Q: What does B3LYP-D4/C-PCM with 12 explicit outer waters give for aqueous [Si(C2H3O2)2(OH)2(H2O)] (trigonal bipyramidal, singlet, ligand bound by 2 carboxyl O; ligand, in any protonation state: acetate)?
A: The mean bond length from Si to the ligand's carboxyl O is 1.778 Å, the mean bond length from Si to hydroxide is 1.641 Å, the mean bond length from Si to water is 1.836 Å, the number of hydrogen bonds donated to the outer waters is 3 and the number of hydrogen bonds accepted from the outer waters is 6.